Computed values

Bi2 Cs1 in Fd$\bar{3}$m / PBEsol / theoretical density: 8.247 g/cm³ / avg. NN distance r$_{NN}$: 3.593 Å / a-axis length: 9.609 Å / mean distance d$_{avg}$ of the 16 nearest atoms from the Cs site: 4.028 Å; vs experiment: a = 9.746 Å (C15)
MgAl2O4 spinel in Fd-3m, -4.5% biaxial strain in the (001) plane / PBEsol / theoretical density: 3.707 g/cm³ / avg. NN distance r$_{NN}$: 1.883 Å / shortest O nearest-neighbour distance: 1.877 Å / longest center-to-vertex distance in the O coordination polyhedron: 1.954 Å / strain along the (001) plane normal: 4.963 %; vs experiment: unstrained MgAl2O4 (spinel, Fd-3m): density = 3.55 g/cm³ (given as specific gravity)
N2 Ti1 W1 in P$\bar{6}$m2 / PBEsol / theoretical density: 11.08 g/cm³ / avg. NN distance r$_{NN}$: 2.139 Å / a-axis length: 2.842 Å / lattice constant c: 5.565 Å / mean distance d$_{avg}$ of the 6 nearest atoms from the W site: 2.127 Å
ordered Mg$_{2}$Si$_{0.25}$Ge$_{0.75}$ in Pm$\bar{3}$m / PBEsol / theoretical density: 2.854 g/cm³ / avg. NN distance r$_{NN}$: 2.747 Å / a-axis length: 6.352 Å / average distance between Si and its 8 nearest neighbours: 2.745 Å / average distance between Ge and its 8 nearest neighbours: 2.752 Å